DFT results

* CuAuZn3 [P21/m, #11]: r²SCAN n(Cu 3d) per atom summed over filled states 9.8, mean energy of the filled copper 3d states measured from the Fermi level -3.43 eV, n(Au 5d) per atom summed over filled states 9.8, mean energy of the filled gold 5d states measured from the Fermi level -5.03 eV, n(Zn 3d) per atom summed over filled states 10, mean energy of the filled zinc 3d states measured from the Fermi level -7.84 eV
* C16H14N2O4S [P21, #4]: r2SCAN+rVV10 n(N 2p) per atom summed over filled states 3.7, centre of gravity of the occupied N 2p states with respect to the top of the valence band -4.23 eV, n(S 3p) per atom summed over filled states 1.5, centre of gravity of the occupied S 3p states with respect to the top of the valence band -7.34 eV
* Eu2Ti2O7 [Fd-3m, #227]: r²SCAN n(Eu 5d) per atom summed over filled states 1.1, centre of gravity of the occupied Eu 5d states with respect to the top of the valence band -3.30 eV, n(Eu 4f) per atom summed over filled states 6.2, centre of gravity of the occupied Eu 4f states with respect to the top of the valence band -1.02 eV, n(Ti 3d) per atom summed over filled states 1.9, centre of gravity of the occupied Ti 3d states with respect to the top of the valence band -3.48 eV
* Sc2(CO3)3 [I213]: r²SCAN n(Sc 3d) per atom summed over filled states 1.1, centre of gravity of the occupied Sc 3d states with respect to the top of the valence band -2.72 eV, n(C 2p) per atom summed over filled states 1.4, centre of gravity of the occupied C 2p states with respect to the top of the valence band -5.26 eV, n(O 2p) per atom summed over filled states 4.7, centre of gravity of the occupied O 2p states with respect to the top of the valence band -2.64 eV
* Cu2InAlTe4 [I-4, #82]: r2SCAN+rVV10 n(Te 5s) per atom summed over filled states 1.7, centre of gravity of the occupied Te 5s states with respect to the top of the valence band -11.75 eV, n(Te 5p) per atom summed over filled states 4.5, centre of gravity of the occupied Te 5p states with respect to the top of the valence band -3.29 eV
* LaScNi4Ga2 [P-6m2]: r²SCAN n(Ni 3d) per atom summed over filled states 8.9, mean energy of the filled nickel 3d states measured from the Fermi level -1.91 eV, n(Ga 4s) per atom summed over filled states 1.3, mean energy of the filled gallium 4s states measured from the Fermi level -7.19 eV, n(Ga 4p) per atom summed over filled states 2.6, mean energy of the filled gallium 4p states measured from the Fermi level -3.08 eV
* ZrPd5Zn4 [P4/mmm, #123]: r²SCAN n(Zr 4d) per atom summed over filled states 3.0, mean energy of the filled zirconium 4d states measured from the Fermi level -2.19 eV, n(Pd 4d) per atom summed over filled states 9.5, mean energy of the filled palladium 4d states measured from the Fermi level -3.42 eV, n(Zn 3d) per atom summed over filled states 10, mean energy of the filled zinc 3d states measured from the Fermi level -7.50 eV
* C2H6N3O4PS [Cc]: r2SCAN+rVV10 n(C 2p) per atom summed over filled states 2.4, centre of gravity of the occupied C 2p states with respect to the top of the valence band -5.59 eV, n(H 1s) per atom summed over filled states 0.5, centre of gravity of the occupied H 1s states with respect to the top of the valence band -7.71 eV, n(P 3p) per atom summed over filled states 1.1, centre of gravity of the occupied P 3p states with respect to the top of the valence band -5.50 eV
* YRhCu4 [F-43m, #216]: r²SCAN n(Y 4d) per atom summed over filled states 2.3, mean energy of the filled yttrium 4d states measured from the Fermi level -2.87 eV, n(Rh 4d) per atom summed over filled states 8.6, mean energy of the filled rhodium 4d states measured from the Fermi level -1.72 eV, n(Cu 3d) per atom summed over filled states 9.7, mean energy of the filled copper 3d states measured from the Fermi level -3.20 eV
* Cs2MnSn3O8 [R3m, #160]: r2SCAN+U n(Cs 5p) per atom summed over filled states 5.9, centre of gravity of the occupied Cs 5p states with respect to the top of the valence band -8.70 eV, n(Mn 3d) per atom summed over filled states 5.2, centre of gravity of the occupied Mn 3d states with respect to the top of the valence band -2.41 eV, n(Sn 5s) per atom summed over filled states 0.7, centre of gravity of the occupied Sn 5s states with respect to the top of the valence band -7.47 eV
* Fr5InCl6 [C2/m, #12]: r2SCAN+rVV10 n(In 5s) per atom summed over filled states 1.9, centre of gravity of the occupied In 5s states with respect to the top of the valence band -1.87 eV, n(In 5p) per atom summed over filled states 0.7, n(Cl 3p) per atom summed over filled states 5.7, centre of gravity of the occupied Cl 3p states with respect to the top of the valence band -1.67 eV
* KIrCl6 [F-43m]: r2SCAN+rVV10 n(K 3p) per atom summed over filled states 6.0, mean energy of the filled potassium 3p states measured from the Fermi level -12.03 eV, n(Ir 5d) per atom summed over filled states 6.9, mean energy of the filled iridium 5d states measured from the Fermi level -3.91 eV, n(Cl 3p) per atom summed over filled states 5.3, mean energy of the filled chlorine 3p states measured from the Fermi level -2.28 eV
* K6NpO6 [R-3]: r2SCAN+U n(K 3p) per atom summed over filled states 6.0, centre of gravity of the occupied K 3p states with respect to the top of the valence band -12.76 eV, n(Np 6d) per atom summed over filled states 1.7, centre of gravity of the occupied Np 6d states with respect to the top of the valence band -2.29 eV, n(Np 5f) per atom summed over filled states 3.5, centre of gravity of the occupied Np 5f states with respect to the top of the valence band -0.92 eV
* Ba6Pt2IBr3 [C2/m, #12]: r2SCAN+rVV10 n(Br 4p) per atom summed over filled states 5.8, mean energy of the filled bromine 4p states measured from the Fermi level -5.77 eV
* Ca2La2Pt3 [R-3m, #166]: r²SCAN n(La 5d) per atom summed over filled states 2.3, mean energy of the filled lanthanum 5d states measured from the Fermi level -2.51 eV, n(La 4f) per atom summed over filled states 0.2, mean energy of the filled lanthanum 4f states measured from the Fermi level -2.65 eV, n(Pt 5d) per atom summed over filled states 9.1, mean energy of the filled platinum 5d states measured from the Fermi level -3.35 eV
* double perovskite Ca2FeOsO6: r2SCAN+U n(Fe 3d) per atom summed over filled states 5.7, centre of gravity of the occupied Fe 3d states with respect to the top of the valence band -6.66 eV, n(Os 5d) per atom summed over filled states 5.3, centre of gravity of the occupied Os 5d states with respect to the top of the valence band -4.77 eV, n(O 2p) per atom summed over filled states 5.1, centre of gravity of the occupied O 2p states with respect to the top of the valence band -3.87 eV
* CeMnH5 [Cmcm, #63]: r²SCAN n(H 1s) per atom summed over filled states 1.1, mean energy of the filled hydrogen 1s states measured from the Fermi level -4.69 eV
* KTl2Cl4 [C2/m, #12]: r2SCAN+rVV10 n(K 3p) per atom summed over filled states 6.0, centre of gravity of the occupied K 3p states with respect to the top of the valence band -11.92 eV, n(Tl 6s) per atom summed over filled states 1.7, centre of gravity of the occupied Tl 6s states with respect to the top of the valence band -3.69 eV, n(Tl 6p) per atom summed over filled states 0.9, n(Cl 3p) per atom summed over filled states 5.5
* EuPd2In7 [I4/mmm, #139]: r²SCAN n(In 5s) per atom summed over filled states 1.1, mean energy of the filled indium 5s states measured from the Fermi level -5.49 eV, n(In 5p) per atom summed over filled states 1.9, mean energy of the filled indium 5p states measured from the Fermi level -2.98 eV
* K2LiAsO4 [C2/m]: r²SCAN n(O 2p) per atom summed over filled states 5.1, centre of gravity of the occupied O 2p states with respect to the top of the valence band -1.53 eV
* WAl12 [Im-3]: r²SCAN n(W 5d) per atom summed over filled states 5.6, mean energy of the filled tungsten 5d states measured from the Fermi level -2.30 eV, n(Al 3p) per atom summed over filled states 2.1, mean energy of the filled aluminum 3p states measured from the Fermi level -3.90 eV
* delafossite copper gallium oxide [R-3m, #166]: r²SCAN n(Cu 3d) per atom summed over filled states 9.6, centre of gravity of the occupied Cu 3d states with respect to the top of the valence band -1.58 eV, n(Ga 4s) per atom summed over filled states 0.5, centre of gravity of the occupied Ga 4s states with respect to the top of the valence band -7.71 eV, n(Ga 4p) per atom summed over filled states 0.7, centre of gravity of the occupied Ga 4p states with respect to the top of the valence band -5.66 eV
* TlCo(SO4)2 [C2/m]: r2SCAN+U n(Tl 6s) per atom summed over filled states 2.0, centre of gravity of the occupied Tl 6s states with respect to the top of the valence band -1.58 eV, n(Tl 6p) per atom summed over filled states 0.4, centre of gravity of the occupied Tl 6p states with respect to the top of the valence band -3.66 eV, n(Co 3d) per atom summed over filled states 6.8, centre of gravity of the occupied Co 3d states with respect to the top of the valence band -4.75 eV
* Ba3Sr4In4 [Immm]: r²SCAN n(Ba 5p) per atom summed over filled states 6.0, mean energy of the filled barium 5p states measured from the Fermi level -14.34 eV, n(In 5s) per atom summed over filled states 1.6, mean energy of the filled indium 5s states measured from the Fermi level -4.89 eV, n(In 5p) per atom summed over filled states 3.3, mean energy of the filled indium 5p states measured from the Fermi level -0.75 eV